Calculated properties

Calculations on t-hafnium dioxide(100) (film 3.5 angstroms in thickness) with revPBE yield an ionization potential (IP) of 6.0 eV.
With PET-OMAD-S (machine-learned potential), we obtain for copper diphosphide(001) in P21/c (film 3.4 angstroms in thickness) a surface energy σ of 1.0 J/m².
Calculations on a (111) film of Fe (about 10 Å thick) with PBE yield a magnetic moment of 1.0 μB per atom.
Calculations on HfSnS4 in P-421m with TPSS (remark: doubtful: it includes the strain energy of another functional's geometry) yield a formation enthalpy of -0.8 eV/atom.
Calculations on Cd3S2Te in C2/m with r2SCAN yield a cell volume per atom of 23 Å^3/atom.
With SevenNet-l3i5 (machine-learned potential), we obtain for beta-AlGaO3 in C2/m a cell volume per atom of 10 Å^3/atom.
With HSE06@PBE, we obtain for ordered In0.5Ga0.5N(11-20) in P3m1 (film 10.1 angstroms in thickness) an electron affinity (EA) of 4.4 eV.
Calculations on Ga2Al2P3Cl3 in C2 with PBEsol yield a cell volume per atom of 20 Å^3/atom.
Calculations on Sn substituting for B in LiBSiO4 in I-4 (1 in 5) with r2SCAN yield a total magnetic moment per cell of 1 Bohr magnetons and a largest local spin magnetic moment μ_spin of 0.114 Bohr magnetons.
Calculations on substitutional antimony on the lead site (SbPb) (site 2 of 4) in ordered PbSe0.125Te0.875 in C2/m (doped with 6.25% antimony) with PBE yield a calculated max. energy gap near E_F of 0.499 eV and a calculated highest occupied to lowest unoccupied eigenvalue gap of 0.000 eV.
With GLLB-SC, we obtain for a 2D sheet of ZrTiSeSO4 a calculated band gap E_g of 1.3 eV.
Calculations on substitutional scandium on the tantalum site (ScTa) in TaW2Si6 in C2/m (on 1 of 5 sublattice sites) with PET-OMat-S (machine-learned potential) yield a ΔE_sub of 0.8 eV.
With PBE+U, we obtain for tetragonal rutile vanadium(IV) oxide (remark: doubtful) a DOS near E_F (about ±0.2 eV) of 0.630 states/eV per atom.
Calculations on Cd2P3I(001) in C2/c (film 14.7 angstroms in thickness) with MACE-MPA-0+D3(BJ) (machine-learned potential) yield a surface energy σ of 0.7 J/m².
With HSE06@PBE, we obtain for zinc-blende gallium(III) nitride(110) (film 9.5 angstroms in thickness) a calculated band gap E_g of 2.8 eV. When bulk GaN (zincblende, F-43m) is measured, the band gap is 3.3 eV (0 K, direct).
With WC, we obtain for the (001) surface of TaW2Mo in C2/c (9.0 Å film) a work function φ of 4.5 eV.